Relaxed structures from a DFT study of these cases:
- a regular C-C bond with added H and OH near the interface of SiO2 on the polar faces of 4H-SiC (model 4)
- a regular C-C bond near the interface of SiO2 on the polar faces of 4H-SiC (model 4)

They can include metastable forms and reference structures, such as a clean host or a free molecule. Learned potentials proposed many of the starting structures, and made any amorphous part.

A periodic cell (C92H10O63Si118, charge +2), relaxed in r2SCAN:
283
Lattice="11.0972 0 0 -0.4268 11.089 0 -0.2095 -0.4619 25.8273" pbc="T T T"
C 8.882 4.115 0.64
C 10.206 9.21 0.552
C 1.64 0.388 0.702
C 9.733 1.118 0.713
C 6.71 1.912 0.682
C 0.758 3.324 0.703
C 7.172 9.958 0.684
C 4.176 10.662 0.734
C 3.765 2.57 0.821
C 5.918 4.711 0.802
C 2.942 5.529 0.772
C -0.049 6.273 0.757
C 8.041 7.027 0.785
C 5.067 7.732 0.82
C 2.177 8.556 0.755
Si 6.311 0.148 1.244
Si 8.915 10.455 1.249
Si 0.346 1.603 1.331
Si 8.447 2.367 1.288
Si 2.474 3.812 1.343
Si 10.589 4.563 1.331
Si 4.64 6.001 1.349
Si 1.675 6.783 1.292
Si 9.764 7.515 1.298
Si 0.798 9.743 1.298
Si 3.343 0.837 1.362
Si 7.624 5.299 1.362
Si 6.766 8.233 1.375
Si 5.441 3.051 1.505
Si 3.837 8.967 1.501
C 6.345 0.126 3.191
C 0.358 1.595 3.228
C 8.465 2.346 3.208
C 2.485 3.809 3.249
C 10.598 4.553 3.231
C 1.658 6.786 3.213
C 9.76 7.52 3.212
C 0.79 9.722 3.208
C 8.908 10.459 3.178
C 3.349 0.843 3.259
C 5.472 3.056 3.344
C 7.62 5.29 3.258
C 4.651 6.013 3.258
C 6.772 8.254 3.263
C 3.805 8.983 3.34
Si 1.636 0.359 3.85
Si 9.744 1.102 3.827
Si 2.927 5.538 3.849
Si -0.058 6.287 3.832
Si 10.179 9.236 3.833
Si 7.199 9.985 3.832
Si 6.774 1.83 3.872
Si 3.754 2.57 3.896
Si 0.778 3.321 3.854
Si 8.898 4.058 3.86
Si 5.92 4.794 3.897
Si 8.057 7.021 3.858
Si 5.081 7.739 3.897
Si 2.071 8.496 3.865
Si 4.224 10.725 3.878
C 1.638 0.363 5.749
C 9.743 1.103 5.741
C 2.925 5.54 5.747
C -0.064 6.28 5.736
C 10.176 9.24 5.736
C 7.196 9.986 5.743
C 6.772 1.837 5.774
C 3.768 2.574 5.781
C 0.779 3.318 5.751
C 8.898 4.053 5.761
C 5.918 4.795 5.783
C 8.05 7.017 5.756
C 5.069 7.752 5.777
C 2.065 8.5 5.756
C 4.218 10.724 5.77
Si 8.047 0.611 6.393
Si 5.063 1.351 6.4
Si 2.058 2.092 6.378
Si 10.176 2.823 6.381
Si 7.198 3.561 6.397
Si 4.202 4.303 6.377
Si 1.213 5.046 6.358
Si 9.327 5.781 6.369
Si 6.342 6.521 6.389
Si 3.352 7.266 6.369
Si 0.357 8.006 6.365
Si 8.469 8.748 6.364
Si 5.496 9.486 6.382
Si 2.502 10.227 6.37
Si 10.598 10.964 6.363
C 11.024 -0.12 8.268
C 8.041 0.618 8.315
C 5.062 1.349 8.316
C 2.058 2.1 8.28
C 10.177 2.822 8.305
C 7.197 3.564 8.315
C 4.204 4.297 8.276
C 1.214 5.046 8.257
C 9.319 5.778 8.275
C 6.329 6.522 8.284
C 3.353 7.268 8.266
C 0.355 8.007 8.272
C 8.463 8.747 8.271
C 5.497 9.487 8.29
C 2.505 10.23 8.272
Si 1.641 0.372 8.866
Si 9.748 1.096 8.922
Si 6.762 1.85 8.941
Si 3.766 2.576 8.89
Si 0.785 3.337 8.899
Si 8.909 4.059 8.92
Si 5.904 4.798 8.891
Si 2.926 5.537 8.855
Si -0.068 6.27 8.866
Si 8.033 7.015 8.872
Si 5.056 7.766 8.889
Si 2.074 8.501 8.866
Si 10.167 9.247 8.87
Si 7.2 9.979 8.917
Si 4.214 10.702 8.911
C 1.643 0.374 10.742
C 2.931 5.536 10.736
C 3.753 2.559 10.802
C 0.786 3.349 10.828
C 5.891 4.798 10.794
C -0.067 6.267 10.755
C 8.025 7.011 10.754
C 5.057 7.774 10.794
C 2.074 8.5 10.755
C 10.167 9.247 10.761
C 7.203 9.987 10.841
C 4.222 10.69 10.828
C 9.746 1.094 10.852
C 6.751 1.863 10.898
C 8.911 4.061 10.851
Si 1.646 6.766 11.323
Si 9.746 7.508 11.317
Si 0.786 9.739 11.334
Si 3.346 0.811 11.403
Si 0.378 1.603 11.394
Si 5.417 3.097 11.418
Si 2.512 3.829 11.376
Si 7.602 5.29 11.4
Si 4.617 6.057 11.37
Si 6.771 8.254 11.411
Si 6.347 0.116 11.472
Si 8.483 2.342 11.479
Si 10.613 4.586 11.487
Si 3.756 8.964 11.457
Si 8.912 10.443 11.493
C 9.736 7.492 13.14
C 1.647 6.75 13.169
C 0.779 9.747 13.18
C 3.337 0.64 13.29
C 0.418 1.614 13.264
C 2.566 3.851 13.318
C 7.582 5.276 13.294
C 4.594 6.097 13.254
C 6.786 8.231 13.316
C 6.357 0.076 13.409
C 8.544 2.349 13.428
C 5.109 3.292 13.354
C 3.735 8.913 13.442
C 10.634 4.608 13.533
C 8.936 10.41 13.564
H 3.591 1.595 13.695
Si 8.11 7.011 13.823
Si 1.628 0.302 13.867
C 3.746 3.318 13.941
Si 5.853 4.956 13.916
Si 2.909 5.673 13.89
Si 5.093 7.733 13.935
Si 1.871 8.441 13.934
Si 10.328 9.066 13.949
Si 9.883 1.085 14
H 5.582 2.545 14.011
Si 0.829 3.308 13.983
Si -0.018 6.485 13.953
Si 4.19 10.61 14.002
Si 8.863 4.13 14.066
Si 7.18 9.868 14.095
Si 7.149 1.51 14.187
O 3.749 2.955 15.203
C 0.366 8.008 15.169
O 8.427 6.981 15.434
O 1.496 0.387 15.518
O 5.701 4.996 15.536
O 2.812 5.563 15.509
O 10.105 1.258 15.63
O 1.023 2.979 15.616
H 2.845 3.018 15.598
O 5.365 7.558 15.556
O 4.264 10.572 15.635
O 7.084 1.857 15.729
O 8.581 4.363 15.678
O 6.799 9.852 15.716
Si 0.518 1.502 16.21
H 0.357 8.061 16.25
Si 8.461 5.772 16.528
Si 5.628 6.286 16.554
Si 5.463 10.146 16.659
Si 2.914 5.564 17.144
Si 6.766 1.803 17.345
O 7.058 6.085 17.337
O 9.808 5.761 17.395
O 1.45 6.116 17.549
O 4.312 6.337 17.498
O 6.229 0.325 17.584
O 5.591 2.866 17.57
O 0.602 1.459 17.784
O 3.26 4.127 17.81
O 4.918 9.137 17.811
O 8.059 1.955 18.286
Si -0.017 6.235 18.268
Si 4.503 3.439 18.633
O -0.343 7.793 18.573
O 10.506 10.401 19.157
Si 0.265 0.884 19.27
O 3.944 -0.267 19.416
O 3.755 2.283 19.42
Si 4.598 9.618 19.357
O 0.052 5.256 19.566
Si -0.008 8.969 19.642
O 5.415 4.324 19.652
O 10.165 1.812 19.849
O 1.594 9.022 19.776
Si 8.544 1.973 19.86
O 5.964 10.066 20.03
O 1.62 0.945 20.135
Si 3.238 0.971 20.175
O 2.254 6.485 20.232
O 4.041 8.381 20.24
O 7.943 3.396 20.393
Si 2.532 8.034 20.656
O 8.016 0.766 20.804
Si 1.095 5.466 20.777
Si 6.452 3.9 20.853
O 8.248 9.258 20.933
O 10.578 8.488 21.097
Si 7.086 10.351 21.121
O 1.829 4.162 21.397
O 5.818 2.592 21.551
O 3.69 1.079 21.73
O 8.576 6.738 21.719
Si 9.151 8.248 21.803
O 6.534 5.145 21.868
O 0.401 6.182 22.047
O 2.141 8.216 22.229
Si 4.599 2.163 22.505
O 6.564 10.073 22.625
Si 7.487 6.105 22.749
O 3.816 3.516 22.925
Si 2.466 4.368 22.899
Si 1.394 7.021 23.056
O 2.622 5.948 23.308
O 6.632 7.374 23.371
O 9.181 8.552 23.406
Si 6.245 8.937 23.742
O 5.223 1.539 23.868
O 8.23 5.175 23.888
O 4.638 9.03 23.945
O 7.663 2.547 24.042
O 2.967 -0.339 24.134
O 0.971 1.421 24.099
O 10.13 3.277 24.084
O 1.502 3.903 24.081
O -0.017 10.045 24.066
O 0.324 7.454 24.191
Si 10.369 8.673 24.515
Si 8.656 3.733 24.572
Si 1.466 0 24.669
Si 0.475 2.844 24.681
Si 6.28 2.274 24.854
Si 3.462 9.627 24.865
O 7.041 9.45 25.06
O 5.742 3.831 25.212
O 2.449 8.328 25.193
H 9.528 0.666 25.439
H 2.769 5.077 25.508
H -0.265 5.793 25.489
H 7.79 6.566 25.522
H 3.622 2.12 25.555
H 4.799 7.276 25.554

A periodic cell (C92H10O63Si118, charge +2), relaxed in r2SCAN:
283
Lattice="11.0972 0 0 -0.4268 11.089 0 -0.2095 -0.4619 25.8273" pbc="T T T"
C 8.885 4.119 0.641
C 10.212 9.211 0.55
C 1.643 0.391 0.704
C 9.736 1.121 0.712
C 6.713 1.917 0.686
C 0.76 3.327 0.705
C 7.174 9.963 0.674
C 4.178 10.665 0.736
C 3.767 2.574 0.823
C 5.921 4.715 0.804
C 2.944 5.534 0.774
C -0.045 6.277 0.757
C 8.044 7.031 0.785
C 5.068 7.736 0.82
C 2.179 8.56 0.759
Si 6.313 0.151 1.242
Si 8.918 10.457 1.242
Si 0.35 1.606 1.331
Si 8.451 2.371 1.287
Si 2.476 3.816 1.342
Si 10.593 4.567 1.33
Si 4.643 6.006 1.349
Si 1.677 6.788 1.293
Si 9.768 7.519 1.298
Si 0.801 9.746 1.3
Si 3.346 0.841 1.363
Si 7.627 5.303 1.36
Si 6.768 8.238 1.368
Si 5.443 3.056 1.505
Si 3.839 8.971 1.503
C 6.347 0.129 3.191
C 0.362 1.599 3.229
C 8.469 2.35 3.207
C 10.602 4.558 3.231
C 1.66 6.791 3.216
C 9.763 7.524 3.213
C 0.793 9.726 3.211
C 8.909 10.461 3.176
C 3.352 0.848 3.261
C 5.474 3.061 3.345
C 2.488 3.814 3.25
C 7.623 5.295 3.257
C 4.653 6.019 3.26
C 6.773 8.257 3.26
C 3.807 8.987 3.343
Si 9.748 1.104 3.822
Si 2.929 5.544 3.849
Si -0.055 6.292 3.833
Si 10.181 9.239 3.834
Si 7.199 9.986 3.83
Si 1.64 0.363 3.851
Si 6.778 1.834 3.867
Si 3.756 2.575 3.894
Si 0.781 3.325 3.853
Si 8.903 4.063 3.856
Si 5.923 4.801 3.894
Si 8.06 7.026 3.857
Si 5.082 7.745 3.9
Si 2.074 8.499 3.87
Si 4.226 10.727 3.879
C 9.748 1.105 5.734
C 2.925 5.545 5.75
C -0.06 6.285 5.739
C 10.179 9.244 5.738
C 7.194 9.986 5.742
C 1.642 0.366 5.752
C 6.776 1.84 5.769
C 3.771 2.58 5.782
C 0.783 3.322 5.751
C 8.903 4.059 5.755
C 5.922 4.804 5.782
C 8.053 7.023 5.756
C 5.068 7.758 5.786
C 2.069 8.503 5.764
C 4.218 10.725 5.774
Si 8.052 0.609 6.379
Si 5.066 1.352 6.391
Si 2.06 2.095 6.375
Si 10.177 2.825 6.376
Si 7.204 3.568 6.383
Si 4.205 4.313 6.371
Si 1.216 5.049 6.362
Si 9.332 5.787 6.369
Si 6.346 6.531 6.388
Si 3.352 7.266 6.383
Si 0.36 8.011 6.372
Si 8.472 8.754 6.366
Si 5.494 9.49 6.392
Si 2.503 10.228 6.379
Si 10.602 10.967 6.363
C -0.068 -0.113 8.268
C 8.049 0.609 8.293
C 5.067 1.35 8.307
C 2.061 2.103 8.281
C 10.176 2.823 8.294
C 7.204 3.57 8.297
C 4.211 4.308 8.271
C 1.217 5.046 8.264
C 9.326 5.787 8.274
C 6.333 6.539 8.288
C 3.35 7.261 8.288
C 0.358 8.013 8.278
C 8.465 8.757 8.271
C 5.487 9.492 8.311
C 2.503 10.23 8.287
Si 1.641 0.376 8.874
Si 9.748 1.098 8.917
Si 6.785 1.84 8.889
Si 3.772 2.585 8.851
Si 0.779 3.336 8.9
Si 8.916 4.067 8.913
Si 5.918 4.815 8.858
Si 2.921 5.527 8.882
Si -0.061 6.277 8.876
Si 8.043 7.028 8.876
Si 5.048 7.768 8.915
Si 2.073 8.498 8.89
Si 10.171 9.256 8.876
Si 7.197 9.98 8.925
Si 4.201 10.712 8.931
C 1.641 0.392 10.758
C 9.73 1.091 10.832
C 6.789 1.849 10.842
C 3.787 2.582 10.787
C 0.775 3.333 10.813
C 8.919 4.073 10.831
C 5.919 4.82 10.79
C 2.927 5.499 10.778
C -0.053 6.276 10.761
C 8.034 7.033 10.751
C 5.043 7.768 10.825
C 2.074 8.493 10.785
C 10.172 9.264 10.763
C 7.188 9.991 10.839
C 4.194 10.719 10.873
Si 5.506 3.093 11.135
Si 9.76 7.524 11.32
Si 0.792 9.746 11.348
Si 3.325 0.875 11.411
Si 0.339 1.598 11.399
Si 2.486 3.776 11.414
Si 7.643 5.319 11.406
Si 4.607 6.039 11.41
Si 1.658 6.748 11.374
Si 6.765 8.259 11.431
Si 6.339 0.124 11.489
Si 8.508 2.36 11.49
Si 10.618 4.595 11.48
Si 3.747 8.981 11.493
Si 8.897 10.445 11.504
H 4.924 2.77 12.948
C 9.772 7.524 13.138
C 1.714 6.673 13.227
C 0.823 9.764 13.197
C 0.318 1.587 13.264
C 7.643 5.35 13.28
C 4.606 6.014 13.284
C 6.769 8.248 13.326
C 6.339 0.159 13.392
C 3.28 1.016 13.358
C 8.554 2.365 13.411
C 2.528 3.594 13.355
C 10.628 4.636 13.489
C 3.727 9 13.487
C 8.896 10.402 13.535
C 5.674 3.116 13.676
Si 8.135 7.061 13.827
Si 1.535 0.343 13.88
Si 5.96 4.928 13.931
Si 2.941 5.442 13.939
Si 9.777 1.072 14.003
C 3.12 2.363 13.951
Si 0.697 3.274 13.995
Si 8.873 4.147 14.037
Si 0.004 6.49 13.952
Si 5.08 7.726 13.958
Si 1.897 8.414 13.962
Si 10.329 9.093 13.956
Si 4.189 10.768 14.01
Si 6.932 1.822 14.086
Si 7.115 9.934 14.072
H 5.061 3.041 14.576
C 0.369 8.019 15.173
O 3.337 2.463 15.252
O 8.449 7.018 15.437
O 1.449 0.445 15.523
O 5.765 5.024 15.549
O 2.859 5.411 15.549
O 10.009 1.119 15.641
H 3.589 1.603 15.646
O 0.699 3.018 15.621
O 8.588 4.394 15.648
O 5.336 7.562 15.572
O 7.116 1.847 15.701
O 6.708 9.877 15.685
O 4.228 10.806 15.655
Si 0.386 1.514 16.216
H 0.366 8.063 16.255
Si 8.473 5.795 16.517
Si 5.641 6.297 16.568
Si 5.431 10.247 16.656
Si 2.927 5.504 17.172
Si 6.799 1.846 17.291
O 7.082 6.126 17.344
O 9.822 5.753 17.38
O 5.563 2.867 17.507
O 1.464 6.101 17.537
O 4.323 6.301 17.508
O 6.271 0.367 17.62
O 4.832 9.205 17.749
O 0.534 1.45 17.785
O 3.247 4.111 17.919
O 8.062 2.044 18.275
Si -0.002 6.214 18.256
Si 4.533 3.416 18.643
O -0.335 7.769 18.574
O 10.514 10.381 19.168
Si 0.252 0.868 19.275
Si 4.588 9.591 19.334
O 3.829 2.239 19.44
O 3.952 -0.292 19.481
O 5.473 4.289 19.644
O 0.058 5.229 19.554
Si -0.001 8.946 19.64
O 1.602 9 19.761
O 10.149 1.774 19.882
Si 8.533 1.974 19.851
O 5.995 9.95 19.977
O 1.627 0.954 20.112
Si 3.243 0.963 20.198
O 2.253 6.457 20.227
O 4.042 8.331 20.192
O 7.97 3.384 20.451
Si 2.537 8.006 20.633
O 7.947 0.751 20.742
Si 1.095 5.439 20.77
Si 6.472 3.885 20.877
O 8.288 9.281 20.938
O -0.502 8.464 21.1
Si 7.077 10.324 21.083
O 1.833 4.142 21.404
O 5.818 2.591 21.581
O 8.569 6.745 21.718
O 3.664 1.091 21.761
Si 9.164 8.247 21.803
O 6.533 5.142 21.881
O 0.403 6.16 22.042
O 2.151 8.201 22.208
Si 4.593 2.165 22.524
O 6.543 10.055 22.589
Si 7.487 6.107 22.752
Si 2.467 4.366 22.904
O 3.818 3.519 22.951
Si 1.396 7.013 23.038
O 2.625 5.947 23.306
O 6.633 7.374 23.382
O 9.188 8.548 23.409
Si 6.243 8.94 23.73
O 5.218 1.534 23.886
O 8.237 5.179 23.891
O 4.637 9.029 23.947
O 7.663 2.548 24.045
O 2.97 -0.338 24.137
O 0.978 1.425 24.102
O 10.13 3.273 24.086
O 1.499 3.911 24.089
O -0.015 10.049 24.067
O 0.335 7.457 24.18
Si 10.379 8.671 24.511
Si 8.658 3.736 24.57
Si 1.469 0.002 24.67
Si 0.476 2.846 24.682
Si 6.282 2.276 24.857
Si 3.464 9.629 24.867
O 7.037 9.471 25.047
O 5.745 3.835 25.215
O 2.452 8.331 25.199
H 9.533 0.671 25.439
H 2.77 5.083 25.51
H -0.259 5.799 25.489
H 7.797 6.569 25.521
H 3.625 2.124 25.557
H 4.798 7.281 25.554

A periodic cell (C92H10O63Si118, charge +2), relaxed in r2SCAN:
283
Lattice="11.0972 0 0 -0.4268 11.089 0 -0.2095 -0.4619 25.8273" pbc="T T T"
C 8.884 4.123 0.636
C 10.21 9.216 0.55
C 1.643 0.395 0.704
C 9.737 1.125 0.712
C 6.712 1.919 0.684
C 0.76 3.331 0.707
C 7.172 9.966 0.666
C 4.177 10.668 0.735
C 3.768 2.576 0.824
C 5.921 4.718 0.805
C 2.945 5.536 0.776
C -0.044 6.28 0.757
C 8.046 7.033 0.782
C 5.068 7.738 0.819
C 2.179 8.562 0.759
Si 6.313 0.153 1.242
Si 8.917 10.461 1.243
Si 0.35 1.609 1.335
Si 8.451 2.374 1.287
Si 2.478 3.819 1.347
Si 10.593 4.57 1.332
Si 1.679 6.79 1.297
Si 9.768 7.521 1.299
Si 0.802 9.749 1.302
Si 3.347 0.843 1.366
Si 7.627 5.306 1.362
Si 4.644 6.008 1.353
Si 6.769 8.24 1.366
Si 5.444 3.058 1.508
Si 3.84 8.973 1.504
C 6.35 0.13 3.189
C 0.365 1.6 3.23
C 8.472 2.352 3.206
C 10.605 4.559 3.232
C 1.664 6.792 3.218
C 9.766 7.525 3.212
C 0.797 9.727 3.212
C 8.911 10.463 3.175
C 3.356 0.849 3.262
C 5.478 3.062 3.346
C 2.492 3.815 3.253
C 7.626 5.296 3.258
C 4.657 6.02 3.261
C 6.776 8.258 3.257
C 3.81 8.988 3.343
Si 9.751 1.105 3.824
Si -0.051 6.293 3.836
Si 10.184 9.24 3.835
Si 7.202 9.987 3.831
Si 1.644 0.365 3.855
Si 6.781 1.835 3.87
Si 3.761 2.576 3.899
Si 0.785 3.326 3.858
Si 8.906 4.064 3.859
Si 5.926 4.801 3.899
Si 2.933 5.544 3.854
Si 8.063 7.027 3.858
Si 5.086 7.745 3.902
Si 2.077 8.5 3.873
Si 4.23 10.729 3.882
C 9.754 1.104 5.734
C -0.054 6.285 5.74
C 10.185 9.244 5.738
C 7.199 9.985 5.741
C 1.649 0.367 5.755
C 6.781 1.839 5.769
C 3.778 2.58 5.784
C 0.79 3.321 5.755
C 8.909 4.058 5.756
C 5.928 4.803 5.783
C 2.932 5.543 5.754
C 8.058 7.022 5.756
C 5.074 7.757 5.786
C 2.075 8.503 5.766
C 4.224 10.726 5.775
Si 8.058 0.609 6.382
Si 5.072 1.354 6.4
Si 2.071 2.096 6.386
Si 10.183 2.825 6.378
Si 7.209 3.566 6.391
Si 4.213 4.31 6.381
Si 1.222 5.048 6.365
Si 9.337 5.786 6.37
Si 6.351 6.529 6.394
Si 3.359 7.265 6.385
Si 0.365 8.01 6.373
Si 8.478 8.753 6.366
Si 5.499 9.49 6.393
Si 2.51 10.229 6.381
Si 10.609 10.968 6.364
C -0.058 -0.116 8.27
C 8.057 0.608 8.288
C 5.077 1.349 8.312
C 2.081 2.104 8.292
C 10.186 2.821 8.297
C 7.212 3.568 8.298
C 4.221 4.306 8.278
C 1.224 5.044 8.267
C 9.333 5.785 8.275
C 6.34 6.534 8.287
C 3.357 7.259 8.292
C 0.366 8.01 8.282
C 8.474 8.754 8.271
C 5.494 9.491 8.312
C 2.51 10.228 8.289
Si 1.651 0.378 8.875
Si 9.753 1.093 8.912
Si 6.792 1.842 8.912
Si 3.8 2.588 8.893
Si 0.791 3.331 8.899
Si 8.919 4.064 8.913
Si 5.928 4.805 8.888
Si 2.933 5.521 8.88
Si -0.055 6.273 8.876
Si 8.047 7.025 8.874
Si 5.059 7.764 8.913
Si 2.082 8.497 8.889
Si 10.178 9.254 8.876
Si 7.206 9.982 8.92
Si 4.209 10.715 8.928
C 1.651 0.389 10.767
C 9.745 1.084 10.83
C 6.804 1.842 10.812
C 3.823 2.586 10.81
C 0.787 3.33 10.822
C 8.927 4.07 10.833
C 5.93 4.809 10.776
C 2.936 5.496 10.783
C -0.047 6.272 10.766
C 8.043 7.03 10.753
C 5.049 7.766 10.827
C 2.083 8.491 10.789
C 10.181 9.259 10.769
C 7.198 9.984 10.839
C 4.2 10.716 10.876
Si 9.763 7.519 11.321
Si 0.801 9.744 11.346
Si 3.34 0.89 11.393
Si 0.346 1.594 11.395
Si 5.553 3.088 11.411
Si 2.511 3.76 11.392
Si 7.632 5.313 11.398
Si 4.634 6.022 11.394
Si 1.666 6.745 11.366
Si 6.772 8.254 11.425
Si 6.353 0.136 11.466
Si 8.504 2.346 11.467
Si 10.623 4.588 11.473
Si 3.759 8.978 11.488
Si 8.903 10.442 11.496
C 9.77 7.517 13.145
C 1.71 6.676 13.224
C 0.827 9.762 13.201
C 0.312 1.585 13.271
C 5.718 3.135 13.298
C 7.637 5.34 13.287
C 4.609 6.003 13.277
C 6.77 8.242 13.326
C 6.33 0.16 13.377
C 3.281 1.027 13.372
C 8.542 2.361 13.4
C 2.538 3.581 13.377
C 10.638 4.627 13.501
C 3.731 8.993 13.508
C 8.893 10.4 13.548
H 4.739 2.874 13.673
Si 8.129 7.048 13.833
Si 1.516 0.338 13.888
C 3.154 2.372 13.866
Si 5.941 4.856 13.901
Si 2.944 5.463 13.908
Si 9.755 1.078 14.001
Si 6.87 1.869 14.011
Si 0.692 3.258 14
Si 8.867 4.132 14.021
Si 0.003 6.486 13.955
Si 5.09 7.702 13.956
Si 1.899 8.413 13.967
Si 10.324 9.088 13.961
Si 4.199 10.763 13.999
Si 7.101 9.934 14.056
C 0.372 8.013 15.177
O 3.534 2.399 15.336
O 8.444 6.994 15.448
O 1.443 0.429 15.534
O 5.685 4.9 15.526
O 2.819 5.367 15.524
O 10.002 1.162 15.643
O 6.99 1.9 15.642
O 0.795 2.993 15.634
O 8.599 4.358 15.641
O 5.348 7.48 15.568
O 4.635 -0.204 15.654
H 3.773 1.514 15.726
O 6.653 9.851 15.662
H 3.199 3.078 15.985
Si 0.385 1.502 16.224
H 0.366 8.057 16.26
Si 8.469 5.752 16.504
Si 5.62 6.193 16.534
Si 5.407 10.26 16.644
Si 2.899 5.489 17.141
Si 6.79 1.844 17.246
O 7.055 6.022 17.311
O 9.804 5.722 17.392
O 5.518 2.797 17.544
O 1.448 6.06 17.546
O 4.306 6.239 17.499
O 6.322 0.351 17.603
O 3.24 4.006 17.729
O 4.76 9.236 17.725
O 0.539 1.446 17.794
O 8.066 2.071 18.209
Si -0.026 6.194 18.264
Si 4.486 3.386 18.637
O -0.345 7.755 18.56
O 10.479 10.369 19.139
Si 0.217 0.854 19.276
Si 4.558 9.602 19.323
O 3.952 -0.253 19.497
O 3.699 2.278 19.45
O 5.393 4.298 19.628
O 0.037 5.22 19.568
Si -0.026 8.941 19.622
O 1.578 9.012 19.741
Si 8.492 1.978 19.8
O 10.108 1.766 19.859
O 5.985 9.911 19.948
O 1.576 0.918 20.141
Si 3.193 0.97 20.223
O 2.221 6.464 20.216
O 4.007 8.34 20.17
O 7.91 3.387 20.388
Si 2.506 8.015 20.622
O 7.888 0.755 20.68
Si 6.426 3.897 20.849
Si 1.073 5.446 20.783
O 8.288 9.307 20.933
O 10.579 8.458 21.082
Si 7.053 10.323 21.058
O 1.825 4.154 21.41
O 5.777 2.602 21.554
O 8.55 6.759 21.704
O 3.627 1.114 21.776
O 6.515 5.155 21.847
Si 9.15 8.258 21.799
O 0.387 6.169 22.052
O 2.127 8.214 22.195
Si 4.574 2.181 22.531
O 6.52 10.058 22.566
Si 7.47 6.111 22.736
Si 2.457 4.383 22.913
O 3.811 3.54 22.961
Si 1.384 7.029 23.042
O 2.618 5.966 23.301
O 6.619 7.379 23.366
O 9.183 8.557 23.402
Si 6.231 8.947 23.721
O 5.216 1.546 23.878
O 8.221 5.175 23.867
O 4.626 9.035 23.939
O 7.659 2.55 24.038
O 2.963 -0.338 24.135
O 0.986 1.438 24.101
O 10.126 3.276 24.082
O 1.485 3.931 24.092
O -0.027 10.065 24.067
O 0.326 7.473 24.181
Si 10.369 8.686 24.513
Si 8.652 3.739 24.566
Si 1.466 0.01 24.672
Si 0.472 2.853 24.686
Si 6.281 2.28 24.858
Si 3.459 9.632 24.869
O 7.03 9.476 25.035
O 5.747 3.839 25.214
O 2.448 8.333 25.197
H 9.536 0.676 25.439
H 2.773 5.084 25.513
H -0.256 5.801 25.489
H 7.799 6.569 25.517
H 3.624 2.127 25.558
H 4.796 7.281 25.553
